Calculated properties

Crystal  Case  Method  Remark  Result
gaseous NbFCl3  name: trichlorofluoroniobium  G0W0@ωB97X-D3(BJ)//ωB97X-D3(BJ)  not checked against measurements  electron binding energy of occupied level 7, numbered downward from the highest with degenerate levels taken together 13.7 eV; electron binding energy of occupied level 8, numbered downward from the highest with degenerate levels taken together 13.7 eV; electron binding energy of occupied level 9, numbered downward from the highest with degenerate levels taken together 13.9 eV; electron binding energy of occupied level 10, numbered downward from the highest with degenerate levels taken together 16.1 eV; electron binding energy of occupied level 11, numbered downward from the highest with degenerate levels taken together 16.6 eV; electron binding energy of occupied level 12, numbered downward from the highest with degenerate levels taken together 25.0 eV
gaseous BH2Ph  name: phenylborane  G0W0@ωB97X-D3(BJ)//ωB97X-D3(BJ)  -  electron binding energy of occupied level 7, numbered downward from the highest with degenerate levels taken together 14.7 eV; electron binding energy of occupied level 8, numbered downward from the highest with degenerate levels taken together 15.3 eV; electron binding energy of occupied level 9, numbered downward from the highest with degenerate levels taken together 15.5 eV; electron binding energy of occupied level 10, numbered downward from the highest with degenerate levels taken together 16.5 eV; electron binding energy of occupied level 11, numbered downward from the highest with degenerate levels taken together 17.8 eV; electron binding energy of occupied level 12, numbered downward from the highest with degenerate levels taken together 19.8 eV
gaseous Co(CO)(NO)(NMe3)  name: carbonyl(nitrosyl)(trimethylamine)cobalt  G0W0@ωB97X-D3(BJ)//ωB97X-D3(BJ)  not checked against measurements; spin-contaminated  electron binding energy of occupied level 7, numbered downward from the highest with degenerate levels taken together 8.3 eV; electron binding energy of occupied level 8, numbered downward from the highest with degenerate levels taken together 8.3 eV; electron binding energy of occupied level 9, numbered downward from the highest with degenerate levels taken together 8.7 eV; electron binding energy of occupied level 10, numbered downward from the highest with degenerate levels taken together 9.5 eV; electron binding energy of occupied level 11, numbered downward from the highest with degenerate levels taken together 11.2 eV; electron binding energy of occupied level 12, numbered downward from the highest with degenerate levels taken together 11.5 eV
gaseous GeF(OH)3  name: fluorotrihydroxygermane  G0W0@ωB97X-D3(BJ)//ωB97X-D3(BJ)  -  electron binding energy of occupied level 7, numbered downward from the highest with degenerate levels taken together 18.0 eV
gaseous IrCp(CO)(SMe2)  name: carbonyl(cyclopentadienyl)(dimethyl sulfide)iridium  G0W0@ωB97X-D3(BJ)//ωB97X-D3(BJ)  not checked against measurements  electron binding energy of occupied level 7, numbered downward from the highest with degenerate levels taken together 10.8 eV; electron binding energy of occupied level 8, numbered downward from the highest with degenerate levels taken together 12.5 eV; electron binding energy of occupied level 9, numbered downward from the highest with degenerate levels taken together 13.2 eV; electron binding energy of occupied level 10, numbered downward from the highest with degenerate levels taken together 13.2 eV; electron binding energy of occupied level 11, numbered downward from the highest with degenerate levels taken together 13.9 eV; electron binding energy of occupied level 12, numbered downward from the highest with degenerate levels taken together 14.0 eV
gaseous SiCpMe2  name: (cyclopentadienyl)dimethylsilicon  G0W0@ωB97X-D3(BJ)//ωB97X-D3(BJ)  not checked against measurements  electron binding energy of occupied level 7, numbered downward from the highest with degenerate levels taken together 12.8 eV; electron binding energy of occupied level 8, numbered downward from the highest with degenerate levels taken together 13.4 eV; electron binding energy of occupied level 9, numbered downward from the highest with degenerate levels taken together 13.7 eV; electron binding energy of occupied level 10, numbered downward from the highest with degenerate levels taken together 13.9 eV; electron binding energy of occupied level 11, numbered downward from the highest with degenerate levels taken together 14.0 eV; electron binding energy of occupied level 12, numbered downward from the highest with degenerate levels taken together 14.4 eV
gaseous Nb(NH2)4  name: tetraamidoniobium  G0W0@ωB97X-D3(BJ)//ωB97X-D3(BJ)  not checked against measurements  electron binding energy of occupied level 7, numbered downward from the highest with degenerate levels taken together 13.0 eV; electron binding energy of occupied level 8, numbered downward from the highest with degenerate levels taken together 15.7 eV; electron binding energy of occupied level 9, numbered downward from the highest with degenerate levels taken together 16.0 eV; electron binding energy of occupied level 10, numbered downward from the highest with degenerate levels taken together 25.3 eV
gaseous SiF(NMe2)  name: (dimethylamido)fluorosilicon  G0W0@ωB97X-D3(BJ)//ωB97X-D3(BJ)  -  electron binding energy of occupied level 7, numbered downward from the highest with degenerate levels taken together 16.0 eV; electron binding energy of occupied level 8, numbered downward from the highest with degenerate levels taken together 16.1 eV; electron binding energy of occupied level 9, numbered downward from the highest with degenerate levels taken together 16.8 eV; electron binding energy of occupied level 10, numbered downward from the highest with degenerate levels taken together 17.9 eV
gaseous ZrF2(NH2)  name: amidodifluorozirconium  G0W0@ωB97X-D3(BJ)//ωB97X-D3(BJ)  not checked against measurements  electron binding energy of occupied level 7, numbered downward from the highest with degenerate levels taken together 15.5 eV; electron binding energy of occupied level 8, numbered downward from the highest with degenerate levels taken together 16.8 eV; electron binding energy of occupied level 9, numbered downward from the highest with degenerate levels taken together 26.3 eV; electron binding energy of occupied level 10, numbered downward from the highest with degenerate levels taken together 33.9 eV; electron binding energy of occupied level 11, numbered downward from the highest with degenerate levels taken together 35.0 eV; electron binding energy of occupied level 12, numbered downward from the highest with degenerate levels taken together 37.0 eV
gaseous BMe(NMe3)  name: methyl(trimethylamine)boron  G0W0@ωB97X-D3(BJ)//ωB97X-D3(BJ)  -  electron binding energy of occupied level 7, numbered downward from the highest with degenerate levels taken together 15.3 eV; electron binding energy of occupied level 8, numbered downward from the highest with degenerate levels taken together 17.0 eV; electron binding energy of occupied level 9, numbered downward from the highest with degenerate levels taken together 17.9 eV
gaseous BMe2(OH)  name: hydroxydimethylborane  G0W0@ωB97X-D3(BJ)//ωB97X-D3(BJ)  -  electron binding energy of occupied level 7, numbered downward from the highest with degenerate levels taken together 15.3 eV; electron binding energy of occupied level 8, numbered downward from the highest with degenerate levels taken together 18.7 eV
gaseous TaCl2(OMe)  name: dichloro(methoxo)tantalum  G0W0@ωB97X-D3(BJ)//ωB97X-D3(BJ)  not checked against measurements; spin-contaminated  electron binding energy of occupied level 7, numbered downward from the highest with degenerate levels taken together 13.5 eV; electron binding energy of occupied level 8, numbered downward from the highest with degenerate levels taken together 13.8 eV; electron binding energy of occupied level 9, numbered downward from the highest with degenerate levels taken together 16.6 eV; electron binding energy of occupied level 10, numbered downward from the highest with degenerate levels taken together 17.0 eV; electron binding energy of occupied level 11, numbered downward from the highest with degenerate levels taken together 23.2 eV; electron binding energy of occupied level 12, numbered downward from the highest with degenerate levels taken together 24.8 eV
gaseous Cu(acac)(PMe3)  name: (acetylacetonato)(trimethylphosphine)copper  G0W0@ωB97X-D3(BJ)//ωB97X-D3(BJ)  not checked against measurements  electron binding energy of occupied level 7, numbered downward from the highest with degenerate levels taken together 9.9 eV; electron binding energy of occupied level 8, numbered downward from the highest with degenerate levels taken together 11.0 eV; electron binding energy of occupied level 9, numbered downward from the highest with degenerate levels taken together 11.6 eV; electron binding energy of occupied level 10, numbered downward from the highest with degenerate levels taken together 12.3 eV; electron binding energy of occupied level 11, numbered downward from the highest with degenerate levels taken together 12.3 eV; electron binding energy of occupied level 12, numbered downward from the highest with degenerate levels taken together 13.0 eV
gaseous SiF4(PMe3)  name: tetrafluoro(trimethylphosphine)silicon  G0W0@ωB97X-D3(BJ)//ωB97X-D3(BJ)  -  electron binding energy of occupied level 7, numbered downward from the highest with degenerate levels taken together 15.6 eV; electron binding energy of occupied level 8, numbered downward from the highest with degenerate levels taken together 15.6 eV; electron binding energy of occupied level 9, numbered downward from the highest with degenerate levels taken together 16.1 eV; electron binding energy of occupied level 10, numbered downward from the highest with degenerate levels taken together 16.1 eV; electron binding energy of occupied level 11, numbered downward from the highest with degenerate levels taken together 17.0 eV; electron binding energy of occupied level 12, numbered downward from the highest with degenerate levels taken together 17.4 eV
gaseous C2H3Cl  name: chloroethylene  G0W0@ωB97X-D3(BJ)//ωB97X-D3(BJ)  -  electron binding energy of occupied level 7, numbered downward from the highest with degenerate levels taken together 19.6 eV
gaseous Ta(NtBu)(NMe2)3  name: (tert-butylimido)tris(dimethylamido)tantalum  G0W0@ωB97X-D3(BJ)//ωB97X-D3(BJ)  not checked against measurements  electron binding energy of occupied level 7, numbered downward from the highest with degenerate levels taken together 11.9 eV; electron binding energy of occupied level 8, numbered downward from the highest with degenerate levels taken together 12.8 eV; electron binding energy of occupied level 9, numbered downward from the highest with degenerate levels taken together 12.8 eV; electron binding energy of occupied level 10, numbered downward from the highest with degenerate levels taken together 13.0 eV; electron binding energy of occupied level 11, numbered downward from the highest with degenerate levels taken together 13.6 eV; electron binding energy of occupied level 12, numbered downward from the highest with degenerate levels taken together 14.9 eV
gaseous La(OH)(OiPr)2  name: hydroxodiisopropoxolanthanum  G0W0@ωB97X-D3(BJ)//ωB97X-D3(BJ)  not checked against measurements  electron binding energy of occupied level 7, numbered downward from the highest with degenerate levels taken together 14.3 eV; electron binding energy of occupied level 8, numbered downward from the highest with degenerate levels taken together 14.3 eV; electron binding energy of occupied level 9, numbered downward from the highest with degenerate levels taken together 14.5 eV; electron binding energy of occupied level 10, numbered downward from the highest with degenerate levels taken together 14.8 eV; electron binding energy of occupied level 11, numbered downward from the highest with degenerate levels taken together 15.6 eV; electron binding energy of occupied level 12, numbered downward from the highest with degenerate levels taken together 18.5 eV
gaseous P(NHMe)3  name: tris(methylamino)phosphine  G0W0@ωB97X-D3(BJ)//ωB97X-D3(BJ)  -  electron binding energy of occupied level 7, numbered downward from the highest with degenerate levels taken together 13.8 eV; electron binding energy of occupied level 8, numbered downward from the highest with degenerate levels taken together 13.8 eV; electron binding energy of occupied level 9, numbered downward from the highest with degenerate levels taken together 14.7 eV; electron binding energy of occupied level 10, numbered downward from the highest with degenerate levels taken together 14.9 eV; electron binding energy of occupied level 11, numbered downward from the highest with degenerate levels taken together 15.3 eV; electron binding energy of occupied level 12, numbered downward from the highest with degenerate levels taken together 15.9 eV
gaseous TiF2Cl2  name: dichlorodifluorotitanium  G0W0@ωB97X-D3(BJ)//ωB97X-D3(BJ)  not checked against measurements  electron binding energy of occupied level 7, numbered downward from the highest with degenerate levels taken together 15.6 eV; electron binding energy of occupied level 8, numbered downward from the highest with degenerate levels taken together 16.2 eV; electron binding energy of occupied level 9, numbered downward from the highest with degenerate levels taken together 16.8 eV; electron binding energy of occupied level 10, numbered downward from the highest with degenerate levels taken together 25.1 eV; electron binding energy of occupied level 11, numbered downward from the highest with degenerate levels taken together 36.6 eV
gaseous SH(OMe)  name: hydrido(methoxo)sulfur  G0W0@ωB97X-D3(BJ)//ωB97X-D3(BJ)  -  electron binding energy of occupied level 7, numbered downward from the highest with degenerate levels taken together 17.1 eV